Simulation summary

[PBEsol] high-temperature clinoenstatite (MgSiO3), under 2.5 GPa pressure: enthalpy relative to the Cm structure = -304.1 meV/atom
[r²SCAN+rVV10] CuZnO2 [R-3m], at 12 GPa (remark: doubtful: it includes the strain energy of another functional's geometry): enthalpy relative to the Cm structure = -149.4 meV/atom